Relaxed structures from a DFT study of the reaction NiCp(NO)* → Ni(cyclo[CCHCHCHCH])(NO)* + H* on Si-terminated NiSi2(111) precovered with 15.6 Si per nm²

They can include metastable forms and reference structures, such as a clean host or a free molecule. Learned potentials proposed many of the starting structures, and made any amorphous part.

A slab (Ni36Si90), relaxed in rev-vdW-DF2 with the first 54 atoms held:
126
Lattice="11.5344 0 0 -5.7672 9.9891 0 0 0 35" pbc="T T F"
Si 0 2.22 6
Si 3.845 2.22 6
Si 7.69 2.22 6
Si -1.922 5.55 6
Si 1.922 5.55 6
Si 5.767 5.55 6
Si -3.845 8.879 6
Si 0 8.879 6
Si 3.845 8.879 6
Ni 1.922 1.11 6.785
Ni 5.767 1.11 6.785
Ni 9.612 1.11 6.785
Ni 0 4.44 6.785
Ni 3.845 4.44 6.785
Ni 7.69 4.44 6.785
Ni -1.922 7.769 6.785
Ni 1.922 7.769 6.785
Ni 5.767 7.769 6.785
Si 0 0 7.57
Si 3.845 0 7.57
Si 7.69 0 7.57
Si -1.922 3.33 7.57
Si 1.922 3.33 7.57
Si 5.767 3.33 7.57
Si -3.845 6.659 7.57
Si 0 6.659 7.57
Si 3.845 6.659 7.57
Si 1.922 1.11 9.139
Si 5.767 1.11 9.139
Si 9.612 1.11 9.139
Si 0 4.44 9.139
Si 3.845 4.44 9.139
Si 7.69 4.44 9.139
Si -1.922 7.769 9.139
Si 1.922 7.769 9.139
Si 5.767 7.769 9.139
Ni 0 0 9.924
Ni 3.845 0 9.924
Ni 7.69 0 9.924
Ni -1.922 3.33 9.924
Ni 1.922 3.33 9.924
Ni 5.767 3.33 9.924
Ni -3.845 6.659 9.924
Ni 0 6.659 9.924
Ni 3.845 6.659 9.924
Si 0 2.22 10.709
Si 3.845 2.22 10.709
Si 7.69 2.22 10.709
Si -1.922 5.55 10.709
Si 1.922 5.55 10.709
Si 5.767 5.55 10.709
Si -3.845 8.879 10.709
Si 0 8.879 10.709
Si 3.845 8.879 10.709
Si -1.9 3.316 12.277
Si 1.945 3.316 12.277
Si 5.79 3.316 12.277
Si -3.822 6.646 12.277
Si 0.022 6.646 12.277
Si 3.867 6.646 12.277
Si -5.745 9.975 12.277
Si -1.9 9.976 12.277
Si 1.945 9.975 12.277
Ni 0.022 2.207 13.066
Ni 3.867 2.207 13.067
Ni 7.712 2.207 13.066
Ni -1.9 5.536 13.067
Ni 1.944 5.536 13.067
Ni 5.789 5.536 13.067
Ni -3.823 8.866 13.066
Ni 0.022 8.866 13.067
Ni 3.867 8.866 13.067
Si 1.945 1.096 13.863
Si 5.79 1.096 13.863
Si 9.634 1.096 13.863
Si 0.022 4.426 13.863
Si 3.867 4.426 13.864
Si 7.712 4.426 13.864
Si -1.9 7.756 13.863
Si 1.945 7.755 13.863
Si 5.79 7.756 13.863
Si 0.039 2.196 15.418
Si 3.883 2.196 15.418
Si 7.728 2.196 15.418
Si -1.884 5.526 15.418
Si 1.961 5.526 15.418
Si 5.806 5.526 15.418
Si -3.806 8.856 15.418
Si 0.039 8.856 15.418
Si 3.883 8.856 15.418
Ni 1.968 1.082 16.225
Ni 5.813 1.082 16.225
Ni 9.658 1.082 16.225
Ni 0.046 4.412 16.225
Ni 3.891 4.412 16.226
Ni 7.735 4.412 16.226
Ni -1.877 7.742 16.225
Ni 1.968 7.742 16.225
Ni 5.813 7.742 16.225
Si -1.88 3.304 16.971
Si 1.964 3.304 16.97
Si 5.809 3.304 16.97
Si -3.803 6.634 16.97
Si 0.042 6.634 16.97
Si 3.887 6.634 16.97
Si -5.725 9.964 16.97
Si -1.88 9.963 16.97
Si 1.964 9.963 16.97
Si 1.875 1.135 18.638
Si 5.719 1.136 18.638
Si 9.564 1.135 18.638
Si -0.048 4.465 18.639
Si 3.797 4.465 18.638
Si 7.642 4.464 18.639
Si -1.97 7.794 18.638
Si 1.875 7.794 18.638
Si 5.719 7.794 18.639
Si 3.801 0.023 19.59
Si 7.645 0.023 19.59
Si 11.49 0.023 19.591
Si 1.878 3.353 19.59
Si 5.723 3.353 19.592
Si 9.568 3.353 19.591
Si -0.044 6.682 19.59
Si 3.801 6.682 19.59
Si 7.646 6.682 19.59
